DFT results

According to r2SCAN, Hf$_{4}$BP$_{3}$ (Pm$\bar{3}$m) (at 6 GPa) has a density of states within about 0.2 eV of the Fermi energy of 0.315 states/eV per atom.
At the LDA (VWN) level, intermetallic Pd$_{2}$Zn$_{3}$ (P$\bar{3}$m1) (+3% biaxial strain in the (0001) plane) shows a density of states within about 0.2 eV of the Fermi energy of 0.362 states/eV per atom.
At the MACE-MPA-0 (machine-learned potential) level, Sc4ZrS (C2/c) (remark: without LO-TO splitting) shows a highest-frequency Γ mode without LO–TO splitting of 375 cm⁻¹.
According to HSE12, As2SO2 (C2) (+1.5% biaxial strain in the (001) plane) has a calculated electronic band gap of 3.94 eV.
At the r2SCAN level, Ti2Ta2N3 (I4/mmm) (on the lattice of Ti2W2N3) shows a density of states within about 0.2 eV of the Fermi energy of 0.444 states/eV per atom.
According to PBE0, SnTeS$_{4}$ (P$\bar{1}$) has a calculated electronic band gap of 1.80 eV.
At the PET-OMat-S (machine-learned potential) level, Ti2W5 (C2/m) shows a lowest optical phonon frequency at Γ (imaginary shown as negative) of 109.0 cm⁻¹.
At the N12 level, intermetallic KAl$_{6}$ (Pm$\bar{3}$m) shows a density of states within about 0.2 eV of the Fermi energy of 0.622 states/eV per atom, an isotropic shear modulus μ (Hill approximation) of 5.31 GPa, an isotropic Young's modulus in the Voigt–Reuss–Hill (VRH) scheme of 15.13 GPa, a C$_{11}$ of 62.85 GPa, a C$_{12}$ of 18.03 GPa and a C$_{44}$ of 0.75 GPa.
According to HSE06, ordered Cd$_{0.5}$Zn$_{0.5}$S (Pna2$_{1}$) has a ΔE$_{f}$ of -0.84 eV per atom.
At the PBEsol level, CsK2InBr4 (I4/mmm) shows an average volume per atom of 38.2 Å³/atom.
According to PBEsol, intermetallic LaYPt$_{4}$Ni$_{6}$ (Immm) (spins alternating (010) planes) (remark: doubtful) has a net magnetic moment μ of 0.10 μ_B/atom.
At the optB86b-vdW level, Hf4Se5S3 (Pm) (Pm order with 33% unlike pairs) (remark: doubtful: it includes the strain energy of another functional's geometry) shows a ΔE$_{f}$ of -1.49 eV per atom.
According to r2SCAN, K2LiAg3V2O8 (P-4) has an average volume per atom of 14.6 Å³/atom.
At the B3PW91 level, YBi$_{3}$Mo$_{4}$N$_{12}$ (yttrium bismuth molybdenum nitride) (C2) shows a calculated E$_{g}$^dir of 2.292 eV.
At the r2SCAN level, ordered In$_{0.5}$Al$_{0.5}$Sb (R3m) (+2% biaxial strain in the (0001) plane, other dimensions held) shows a lowest optical phonon frequency at Γ (imaginary shown as negative) of 44.04 cm⁻¹.
According to r2SCAN, intermetallic CoCu$_{6}$Al$_{7}$ (P2/m) (+0.75% biaxial strain in the (001) plane) has an average volume per atom of 12.7 Å³/atom.
According to LDA, Li$_{2}$NbF$_{6}$ (lithium niobium fluoride) (P312) has a density of states within about 0.2 eV of the Fermi energy of 1.335 states/eV per atom.
According to PBEsol, In3NAsSb (Cm) has a density of states within about 0.4 eV of the Fermi energy of 0.209 states/eV per atom and a relative energy taking the Cm atomic ordering with 33% unlike-species pairs as zero of -1.282 meV/atom.
According to CHGNet 0.3.0 (machine-learned potential), BaFeRhO$_{6}$ (barium iron rhodium oxide) (P312) (at 1.5 GPa) has an isotropic shear modulus μ (Hill approximation) of 24.73 GPa, an isotropic Young's modulus in the Voigt–Reuss–Hill (VRH) scheme of 66.85 GPa, a C$_{11}$ of 116.0 GPa, a C$_{12}$ of 61.89 GPa, a C$_{13}$ of 58.90 GPa and a C$_{33}$ of 90.26 GPa.
According to EAM (force field), intermetallic Pt$_{5}$Ni$_{4}$ (C2/m) (remark: without LO-TO splitting) has a highest-frequency Γ mode without LO–TO splitting of 220 cm⁻¹.
At the PBEsol level, sodium lanthanum indium chloride (NaLaIn2Cl6) (R3) shows an average volume per atom of 30.7 Å³/atom.
According to rVV10, C$_{8}$H$_{8}$OS$_{2}$ (P$\bar{1}$) (+1.5% biaxial strain in the (001) plane, other dimensions held) has a strain energy of 0.320 meV/atom and an average in-plane stress (tensile positive) of 0.388 GPa.
At the PBEsol level, IrAlO$_{4}$ (iridium aluminum oxide) (I4$_{1}$md) (at 2.5 GPa) shows an average volume per atom of 9.7 Å³/atom.
At the rev-vdW-DF2 level, HfS$_{2}$O$_{6}$ (P$\bar{3}$m1) shows a strong-absorption edge at α = 10 × 10⁴ cm⁻¹ of 4.965 eV, a reflectivity at 589 nm of 10.49 %, an index of refraction at 589 nm of 1.958, a 589 nm extinction coefficient of 0.000, an index of refraction at 193 nm of 1.904 and a 193 nm extinction coefficient of 1.119.